{"formula": "bare Ir(111)", "case": "F atom (bonded to Mo; F-Mo 1.84 Å; one of 2 alike) of intact adsorbed MoF6, coverage 0.98 per nm²", "xc": "r2SCAN on r2SCAN+rVV10 geometries", "remark": "partly dissociated, with a bond stretched by over 18%", "initial-state Bader charge of F (no core hole) [e]": -0.56, "Bader charge of F with the core hole (hole charge included) [e]": 0.03, "number of electrons gained by the adsorbate on core-hole formation from Bader analysis, which overestimates the charge transfer": 0.71}
{"formula": "OH-terminated m-HfO2(-111) (terminal OH: 2.3 nm⁻², bridging OH: 2.3 nm⁻²)", "case": "F atom (bonded to Hf of the surface; accepting an H bond from O) of reacted HF (split into F (on Hf) and H (on O)), coverage 0.76 per nm²", "xc": "r2SCAN on r2SCAN+rVV10 geometries", "remark": "other products may be lower", "initial-state Bader charge of F (no core hole) [e]": -0.77, "Bader charge of F with the core hole (hole charge included) [e]": 0.00, "number of electrons gained by the adsorbate on core-hole formation from Bader analysis, which overestimates the charge transfer": 0.23}